DFT results

[r2SCAN on HSE06 geometries] ferroelectric orthorhombic HfO2, defect pair of a lanthanum substitutional on hafnium and a silicon substitutional on hafnium, charge 0, spin 1/2, about C1 symmetry, nucleus: O with 1 O at 2.09 Å and 3 Hf at 2.14 to 2.23 Å, with the most spin (remark: a lower, rearranged state exists; the electron may be partly the host's own): quadrupolar coupling constant χ of oxygen-17 = -9.38 MHz, spin density integrated over the atom's Voronoi cell = 0.588 electrons